Simulation summary

ThPt2Cu (R-3m, No. 166) | r2SCAN | enthalpy of formation -0.84 eV per atom
Sr3BiO3I3 (R-3) | r2SCAN+rVV10 | enthalpy of formation -2.01 eV per atom
kieserite-type ZnSeO4·H2O | r2SCAN | enthalpy of formation -1.07 eV per atom; vs experiment: formation enthalpy -993 kJ/mol for ZnSeO4(H2O), or -1.14 eV/atom
FeS (R32) | r2SCAN | enthalpy of formation -0.51 eV per atom; vs experiment: FeS (troilite, P-62c): formation enthalpy -100 kJ/mol (298.15 K)
LiNiRh2 (Imm2) | r2SCAN | enthalpy of formation -0.07 eV per atom
K2Co2W2O9 (I4/mmm, No. 139) | r2SCAN | enthalpy of formation -1.95 eV per atom
Ti6PdCu2 (I4/mmm, No. 139) | r2SCAN | enthalpy of formation -0.22 eV per atom
potassium ferrate(V) (K3FeO4) (I-42m, No. 121) | r2SCAN+rVV10 | enthalpy of formation -1.56 eV per atom
NaYFe2O6 (P21/m, No. 11) | r2SCAN+U | enthalpy of formation -2.11 eV per atom
CsCl-type MoAl | PBE | enthalpy of formation 0.10 eV per atom
LaSbTe (Pnma, No. 62) | r2SCAN+rVV10 | enthalpy of formation -1.50 eV per atom
Pd3TlPbS2 (R-3m, No. 166) | r2SCAN | enthalpy of formation -0.46 eV per atom
SmIn6Ga (P4/mmm, No. 123) | r2SCAN | enthalpy of formation -0.26 eV per atom
Fe3O2F5 (C2, No. 5) | r2SCAN+U | enthalpy of formation -2.31 eV per atom
CsCa2Br5 (I4/mcm, No. 140) | r2SCAN+rVV10 | enthalpy of formation -2.24 eV per atom
CsBi (P212121, No. 19) | HSE06+D3 | enthalpy of formation -0.46 eV per atom
Na3LaAs2 (P-3m1, No. 164) | r2SCAN | enthalpy of formation -0.92 eV per atom
Li2CoO3 (C2/m, No. 12) | r2SCAN+U | enthalpy of formation -1.60 eV per atom
Ba2BiPaO6 (Fm-3m, No. 225) | r2SCAN | enthalpy of formation -2.91 eV per atom
Cr3VO7(OH) (Pm, No. 6) | r2SCAN | enthalpy of formation -2.21 eV per atom
Li4Ag2In (C2/m, No. 12) | r2SCAN+rVV10 | enthalpy of formation -0.19 eV per atom
CsV2F6 (Fd-3m, No. 227) | PBE | enthalpy of formation -2.84 eV per atom
BaLaO2Br (I41/amd, No. 141) | r2SCAN+D3 | enthalpy of formation -3.19 eV per atom
wurtzite indium phosphide (P63mc, No. 186) | r2SCAN | enthalpy of formation -0.38 eV per atom; vs experiment: InP (F-43m): formation enthalpy -88.7 kJ/mol (298 K)
double perovskite Ca2CrOsO6 | r2SCAN | enthalpy of formation -2.44 eV per atom
RaSr2SeBr4 (I4/mcm, No. 140) | r2SCAN+rVV10 | enthalpy of formation -2.39 eV per atom
BeB3O5F (Pc, No. 7) | r2SCAN | enthalpy of formation -2.72 eV per atom
UMn4Al8 (I4/mmm) | r2SCAN | enthalpy of formation -0.31 eV per atom
BeCO3 (Fddd) | r2SCAN | enthalpy of formation -1.98 eV per atom; vs experiment: BeCO3 (phase not stated): formation enthalpy -1025.1 kJ/mol, or -2.1248 eV/atom (298.15 K)
Sr2La2O5 (Cmcm) | r2SCAN | enthalpy of formation -3.31 eV per atom
BaLu2S4 (Pnma) | HSE06 | enthalpy of formation -2.34 eV per atom
Ra2PbFeO6 (P4mm, No. 99) | r2SCAN | enthalpy of formation -1.96 eV per atom